Q: What does transition-state theory with Eckart tunneling on PBE0-D3(BJ)//ωB97X-D3(BJ) give for the gas-phase addition MoO2I2 + SiH2Cl2 → MoO(SiH2ClO)ClI2 (remark: not checked against measurements; may be far slower at low pressure)?
A: The log10 of the high-pressure-limit rate constant (cm³ molecule⁻¹ s⁻¹) at 100 °C is -24.7, the log10 of the high-pressure-limit rate constant (cm³ molecule⁻¹ s⁻¹) at 200 °C is -22.8, the log10 of the high-pressure-limit rate constant (cm³ molecule⁻¹ s⁻¹) at 300 °C is -21.5 and the log10 of the high-pressure-limit rate constant (cm³ molecule⁻¹ s⁻¹) at 400 °C is -20.5.

Q: What does transition-state theory with Eckart tunneling on CCSD(T)//ωB97X-D3(BJ) give for the gas-phase addition reaction of VOCl3 with NH3 giving V(NH2)(OH)Cl3 (remark: not checked against measurements; may be far slower at low pressure; its basis overbinds saddles with such heavy atoms, so the barrier is probably too low)?
A: The log10 of the high-pressure-limit rate constant (cm³ molecule⁻¹ s⁻¹) at 100 °C is -38.7, the log10 of the high-pressure-limit rate constant (cm³ molecule⁻¹ s⁻¹) at 200 °C is -33.5, the log10 of the high-pressure-limit rate constant (cm³ molecule⁻¹ s⁻¹) at 300 °C is -30.0 and the log10 of the high-pressure-limit rate constant (cm³ molecule⁻¹ s⁻¹) at 400 °C is -27.5.

Q: What does transition-state theory with Eckart tunneling on PW6B95-D3(BJ)//ωB97X-D3(BJ) give for the gas-phase addition VOCl3 + CH3OH → V(CH3O)(OH)Cl3 (remark: not checked against measurements; may be far slower at low pressure)?
A: The log10 of the high-pressure-limit rate constant (cm³ molecule⁻¹ s⁻¹) at 100 °C is -29.8, the log10 of the high-pressure-limit rate constant (cm³ molecule⁻¹ s⁻¹) at 200 °C is -26.7, the log10 of the high-pressure-limit rate constant (cm³ molecule⁻¹ s⁻¹) at 300 °C is -24.5 and the log10 of the high-pressure-limit rate constant (cm³ molecule⁻¹ s⁻¹) at 400 °C is -23.0.

Q: What does transition-state theory with Eckart tunneling on ωB97M-V//ωB97X-D3(BJ) give for the gas-phase reaction MoH2Cp2 + Si(OH)(NH2)3 → MoH(OSi(NH2)3)Cp2 + H2 (second reactant: a molecular model of a silanol on nitride; surface modeled: silicon nitride) (remark: not checked against measurements)?
A: The log10 of the high-pressure-limit rate constant (cm³ molecule⁻¹ s⁻¹) at 100 °C is -42.9, the log10 of the high-pressure-limit rate constant (cm³ molecule⁻¹ s⁻¹) at 200 °C is -37.1, the log10 of the high-pressure-limit rate constant (cm³ molecule⁻¹ s⁻¹) at 300 °C is -33.3 and the log10 of the high-pressure-limit rate constant (cm³ molecule⁻¹ s⁻¹) at 400 °C is -30.7.

Q: What does transition-state theory with Eckart tunneling on PW6B95-D3(BJ)//ωB97X-D3(BJ) give for the gas-phase protolysis Pt(MeCp)(CH3)3 + HCOOH → Pt(HCOO)(MeCp)(CH3)2 + CH4 (remark: the same calculation in ωB97M-V missed its lab check on rates)?
A: The log10 of the high-pressure-limit rate constant (cm³ molecule⁻¹ s⁻¹) at 100 °C is -35.6, the log10 of the high-pressure-limit rate constant (cm³ molecule⁻¹ s⁻¹) at 200 °C is -31.3, the log10 of the high-pressure-limit rate constant (cm³ molecule⁻¹ s⁻¹) at 300 °C is -28.5 and the log10 of the high-pressure-limit rate constant (cm³ molecule⁻¹ s⁻¹) at 400 °C is -26.5.

Task: estimate the transition-state theory with Eckart tunneling on CCSD(T)//ωB97X-D3(BJ) result for the gas-phase addition reaction of MoO2Cl2 with SiH4 giving MoH(O)(SiH3O)Cl2 (remark: not checked against measurements; may be far slower at low pressure; its basis overbinds saddles with such heavy atoms, so the barrier is probably too low).
Answer: log10 of the high-pressure-limit rate constant (cm³ molecule⁻¹ s⁻¹) at 100 °C -26.6, log10 of the high-pressure-limit rate constant (cm³ molecule⁻¹ s⁻¹) at 200 °C -23.8, log10 of the high-pressure-limit rate constant (cm³ molecule⁻¹ s⁻¹) at 300 °C -21.9 and log10 of the high-pressure-limit rate constant (cm³ molecule⁻¹ s⁻¹) at 400 °C -20.6

Task: estimate the transition-state theory with Eckart tunneling on PBE0-D3(BJ)//ωB97X-D3(BJ) result for the gas-phase oxygen transfer CoCp(CO) + N2O → CoOCp(CO) + N2 (remark: the same calculation in ωB97M-V missed its lab check on rates; part of the path wasn't followed, so the barrier may be higher).
Answer: log10 of the high-pressure-limit rate constant (cm³ molecule⁻¹ s⁻¹) at 100 °C -27.1, log10 of the high-pressure-limit rate constant (cm³ molecule⁻¹ s⁻¹) at 200 °C -24.3, log10 of the high-pressure-limit rate constant (cm³ molecule⁻¹ s⁻¹) at 300 °C -22.4 and log10 of the high-pressure-limit rate constant (cm³ molecule⁻¹ s⁻¹) at 400 °C -21.1

Task: estimate the transition-state theory with Eckart tunneling on ωB97M-V//ωB97X-D3(BJ) result for the ligand-exchange pathway from NbF5 + SiH(CH3)3 to NbHF4 + SiF(CH3)3 in the gas phase (remark: not checked against measurements).
Answer: log10 of the high-pressure-limit rate constant (cm³ molecule⁻¹ s⁻¹) at 100 °C -21.7, log10 of the high-pressure-limit rate constant (cm³ molecule⁻¹ s⁻¹) at 200 °C -20.2, log10 of the high-pressure-limit rate constant (cm³ molecule⁻¹ s⁻¹) at 300 °C -19.2 and log10 of the high-pressure-limit rate constant (cm³ molecule⁻¹ s⁻¹) at 400 °C -18.5

Q: What does transition-state theory with Eckart tunneling on r²SCAN-D4//ωB97X-D3(BJ) give for the gas-phase reaction Ru(dmbd)(CO)2 + SiH3NHSiH3 → RuH(N(SiH3)2)(dmbd)(CO)2 (second reactant: a molecular model of an imide bridge; surface modeled: silicon nitride; dmbd: 2,3-dimethylbutadiene) (remark: not checked against measurements)?
A: The log10 of the high-pressure-limit rate constant (cm³ molecule⁻¹ s⁻¹) at 100 °C is -24.4, the log10 of the high-pressure-limit rate constant (cm³ molecule⁻¹ s⁻¹) at 200 °C is -22.8, the log10 of the high-pressure-limit rate constant (cm³ molecule⁻¹ s⁻¹) at 300 °C is -21.6 and the log10 of the high-pressure-limit rate constant (cm³ molecule⁻¹ s⁻¹) at 400 °C is -20.8.

Q: What does transition-state theory with Eckart tunneling on r²SCAN-D4//ωB97X-D3(BJ) give for the gas-phase reaction MoCl5 + cyclo[OSiH2OSiH2OSiH2] → Mo(OSiH2OSiH2OSiH2Cl)Cl4 (second reactant: a molecular model of a siloxane ring of three Si; surface modeled: silica) (remark: not checked against measurements)?
A: The log10 of the high-pressure-limit rate constant (cm³ molecule⁻¹ s⁻¹) at 100 °C is -23.5, the log10 of the high-pressure-limit rate constant (cm³ molecule⁻¹ s⁻¹) at 200 °C is -21.8, the log10 of the high-pressure-limit rate constant (cm³ molecule⁻¹ s⁻¹) at 300 °C is -20.7 and the log10 of the high-pressure-limit rate constant (cm³ molecule⁻¹ s⁻¹) at 400 °C is -19.8.

Task: estimate the transition-state theory with Eckart tunneling on PBE0-D3(BJ)//ωB97X-D3(BJ) result for the gas-phase reaction Mo(CO)5 + cyclo[NHSiH2NHSiH2] → MoH(cyclo[NSiH2NHSiH2])(CO)5 (second reactant: a molecular model of a silazane ring of two Si; surface modeled: silicon nitride) (remark: not checked against measurements; a structure keeps a stray imaginary mode).
Answer: log10 of the high-pressure-limit rate constant (cm³ molecule⁻¹ s⁻¹) at 100 °C -26.2, log10 of the high-pressure-limit rate constant (cm³ molecule⁻¹ s⁻¹) at 200 °C -23.8, log10 of the high-pressure-limit rate constant (cm³ molecule⁻¹ s⁻¹) at 300 °C -22.2 and log10 of the high-pressure-limit rate constant (cm³ molecule⁻¹ s⁻¹) at 400 °C -21.0

Q: What does transition-state theory with Eckart tunneling on PW6B95-D3(BJ)//ωB97X-D3(BJ) give for the gas-phase ligand exchange ScCp3 + Al(CH3)3 → Sc(CH3)Cp2 + Al(CH3)2Cp (remark: not checked against measurements; overstated, as the saddle lies below the reactants)?
A: The log10 of the high-pressure-limit rate constant (cm³ molecule⁻¹ s⁻¹) at 100 °C is -15.5, the log10 of the high-pressure-limit rate constant (cm³ molecule⁻¹ s⁻¹) at 200 °C is -14.1, the log10 of the high-pressure-limit rate constant (cm³ molecule⁻¹ s⁻¹) at 300 °C is -13.9 and the log10 of the high-pressure-limit rate constant (cm³ molecule⁻¹ s⁻¹) at 400 °C is -13.9.